Simulation summary

YLiMg2 (space group P4/mmm) (1/1 SL) was studied in DFT (PBEsol), where its DOS within ~0.4 eV of E_F equals 0.841 states/eV per atom, its G_Hill equals 17.10 GPa, its modulus of elasticity (Hill average) equals 43.79 GPa, its polycrystalline Poisson's ratio ν (Hill average) equals 0.281, its polycrystalline longitudinal elastic wave velocity v_l equals 4.703 km s⁻¹ and its aggregate shear-wave velocity V_S equals 2.598 km s⁻¹. Within HSE06 hybrid DFT, RhY (space group P6_3/mmc) is found to have a DOS within ~0.4 eV of E_F of 0.345 states/eV per atom. Within HSE06 hybrid DFT, ordered Ta2Mo0.5W0.5Fe (space group P4/mmm) (1/1 SL) is found to have a DOS within ~0.4 eV of E_F of 0.546 states/eV per atom, a degree of spin polarisation around E_F of 14.27 % and a maximum spin magnetic moment on a single atom of 2.343 μ_B. W2FeMnP4 (space group P-6m2) (2/2 SL) was studied in WC, where its DOS within ~0.4 eV of E_F equals 0.593 states/eV per atom, its degree of spin polarisation around E_F equals -9.88 % and its maximum spin magnetic moment on a single atom equals 1.769 μ_B. ScSe2 (space group P4/nmm) was studied in HSE06 hybrid DFT, where its DOS within ~0.4 eV of E_F equals 0.134 states/eV per atom. BaLa2Co (space group R3m) was studied in vdW-DF3-opt1, where its DOS within ~0.4 eV of E_F equals 1.059 states/eV per atom. La6LuYO2 (space group P4/mmm) (1/1 SL) was studied in r2SCAN meta-GGA, where its DOS within ~0.4 eV of E_F equals 0.900 states/eV per atom. ZrSeTe (space group P-3m1) was studied in LAK, where its DOS within ~0.4 eV of E_F equals 0.168 states/eV per atom.